Calculations on the gas-phase ion-pair formation e⁻ + InCl2(OtBu) → InCl(OtBu)⁺ + Cl⁻ + e⁻ with B2GP-PLYP-D3(BJ)//ωB97X-D3(BJ) (remark: not checked against measurements) yield a reaction threshold energy from thermochemistry at 0 K of 7.54 eV.

With PBEsol on HSE06 geometries, we obtain for interstitial Ti in 4H-SiC (P63mc) (4H polytype, charge +1, spin 3/2, about C3v symmetry, nucleus: Si with 4 C at 1.86 to 1.97 Å and 1 Ti at 2.47 Å, 2.47 Å from the atom with the most spin, mean of 3 alike) a ∫(ρ↑ − ρ↓) dV over the atom's Voronoi cell of 0.080 electrons.

Calculations on CH3 adsorbed on IrSi(011) with Si termination (axes b < a < c) (1.57 nm² cell) with rev-vdW-DF2 (remark: not checked against measurements; a forced packing, past saturation) yield an average E_ads at 11.4 adsorbates/nm², negative for exothermic adsorption of -1.82 eV and an average E_ads at 12.1 adsorbates/nm², negative for exothermic adsorption of -1.68 eV.

Calculations on the reaction RuF2* → RuF* + F* on Al-terminated RuAl(100) with rev-vdW-DF2 (remark: this method missed its lab check; the barrier may be too low, as DFT didn't follow the whole path; an earlier saddle may be higher) yield a forward barrier E_a,fwd, referenced to the adsorbed reactant of 0.20 eV.